DFT results

At the r²SCAN level, Mg3CuAl3Si2 [P-62m] shows a formation energy of -0.1 eV/atom. According to rVV10, Zr4P2Se3S [Pm] (-0.75% strain applied along the [100] axis) has an E_strain of 0.484 meV atom⁻¹ and a uniaxial stress (tension positive) of -0.949 GPa. At the HSE06 level, SrYPt2Zn [F222] shows a computed electronic band gap of 0.0 eV. According to r²SCAN, Mg2WO5 [Cmcm] (remark: without LO-TO splitting) has a top zone-centre optical mode of 889 cm-1. At the PET-OMat-S (machine-learned potential) level, In4GaAs2Bi3 [R3m] shows a G_H of 16.43 GPa, a polycrystalline Young's modulus (Hill) of 42.66 GPa, an elastic stiffness coefficient c11 of 58.81 GPa, an elastic stiffness coefficient c12 of 24.36 GPa, an elastic stiffness coefficient c13 of 20.97 GPa and an elastic stiffness coefficient c33 of 67.54 GPa. According to PET-OMAD-S (machine-learned potential), TaAl [Cmcm] has a V/N of 16 Å3/atom. According to PBEsol, SrAu2GaSn [Imm2] has a computed electronic band gap of 0.0 eV. At the r2SCAN+SOC level, Pd2In3 [P-3m1] (uniaxial [0001] strain of +2.4%, laterally clamped) shows a D(E) averaged from about 0.2 eV below to about 0.2 eV above E_F of 0.279 states/eV per atom and a uniaxial stress (tension positive) of 4.020 GPa. At the r²SCAN level, La6LuScO2 [Fm-3m] (-1% biaxial strain in the (001) plane) shows a lowest optical-branch frequency at the BZ center (negative for an imaginary mode) of 41.42 cm-1. According to r²SCAN, Cd3HgS3Te [P3m1] (remark: without LO-TO splitting) has a top zone-centre optical mode of 283 cm-1. At the PBEsol level, Pt4Si3Ge [Pm] (-2% uniaxial strain along [001]) (remark: without LO-TO splitting) shows a top zone-centre optical mode of 401 cm-1. At the HSE06 level, Mg2Zn2S3Te [Amm2] shows a m_e* of 0.22 m0. According to B3LYP, HgZn3S3Se [R3m] has a computed minimum direct energy gap of 1.867 eV, a G_H of 27.35 GPa, a polycrystalline Young's modulus (Hill) of 71.14 GPa, an elastic stiffness coefficient c11 of 98.60 GPa, an elastic stiffness coefficient c12 of 39.19 GPa and an elastic stiffness coefficient c13 of 35.50 GPa. At the r²SCAN level, BaMgPd2Zn [I-4m2] shows a calculated density of 6.636 g/cm3, a mean nearest-neighbor separation of 2.792 Å, a lattice constant a of 4.349 Å, a lattice constant c of 11.64 Å and a ⟨d⟩ from the Ba site to its 16 NNs of 3.507 Å. According to r²SCAN, Ba2CuNiO4 [C2/m] ((001) in-plane biaxial strain of -2%) has a computed electronic band gap of 1.0 eV. At the rVV10 level, NaTaOCl4 [C2] (-2.4% biaxial strain in the (100) plane, other dimensions held) (remark: without LO-TO splitting) shows a top zone-centre optical mode of 599 cm-1. At the HLE16 level, RbIF6 [R-3] (remark: doubtful) shows a m_e* of 5.52 m0. According to WC, Al3NP2 [Imm2] (remark: doubtful: it includes the strain energy of another functional's geometry) has a formation energy of -0.7 eV/atom. At the r²SCAN level, K2PdClBr3 [Amm2] shows a computed electronic band gap of 1.5 eV. According to PBEsol+DMFT, NbRh2Al3 [P4/mmm] has a largest long-lived d-shell local moment in the paramagnetic state of 0.030 μB, a max. d-shell μ_inst of 1.712 μB and a quasiparticle mass renormalisation of 1.093. According to EAM (force field), Pt3Ni2Au [P4/mmm] (remark: without LO-TO splitting) has a top zone-centre optical mode of 236 cm-1. At the r²SCAN level, Al2Ga3N3O3 [Pmm2] shows a mean bond length at the Ga site for 4-fold coordination of 1.908 Å. According to PBEsol, ordered Rb0.75K0.25I2 [Cm] has a ⟨d⟩ from the K site to its 8 NNs of 3.679 Å. According to SevenNet-l3i5 (machine-learned potential), LaAu2AgAl2 [P-3m1] has a formation energy of -0.6 eV/atom. According to HSE06, Ta6Cu3Ag [Amm2] has a V/N of 16 Å3/atom. At the r²SCAN level, ScNb2Si [P4/mmm] (on the lattice of ScNb2Al) shows a lowest optical-branch frequency at the BZ center (negative for an imaginary mode) of 129.1 cm-1. At the PBEsol level, Ta10CoRh [I4/mmm] shows an isotropic aggregate V_P of 4.253 km s⁻¹, a polycrystalline transverse sound velocity of 1.862 km s⁻¹ and a Θ_D (elastic) of 245.1 K. At the MACE-MPA-0 (machine-learned potential) level, barium antimonate [P4/mmm] shows an elastic stiffness coefficient c44 of 58.71 GPa, a Poisson's ratio from the Hill-averaged bulk and shear moduli of 0.262, an isotropic aggregate V_P of 6.307 km s⁻¹, a polycrystalline transverse sound velocity of 3.580 km s⁻¹ and a Θ_D (elastic) of 483.6 K. At the PBEsol level, cadmium oxide [P63/mmc] shows a computed electronic band gap of 0.0 eV. Experimentally, CdO (Fm-3m) has an optical gap of 2.5 eV. At the LDA+U level, Mg2ZrO4 [C2/m] shows a hole effective mass (harmonic mean over directions) of 0.987 m0. At the HSE06 level, ordered Mg0.4Zn0.6O [I-4m2] ((001) in-plane biaxial strain of -3%) shows a computed minimum direct energy gap of 3.092 eV. In the lab, Mg0.4Zn0.6O (alloy, wurtzite, P63mc) shows an optical gap of 4.35 eV (film, 298 K, direct-gap plot, excitonic edge, barrier layer, optical transmittance). At the r2SCAN+SOC level, YRh4P3 [P4/mmm] shows a V/N of 15 Å3/atom.